Task: estimate the GGA-PBEsol result for CsK2Li3Se3O12 [Imm2, no. 44] (remark: doubtful: the cell and its end members may not have kept one structure).
Answer: energy relative to the composition-weighted average of CsLiSeO4 and KLiSeO4 in their F-43m forms 0.089 meV atom⁻¹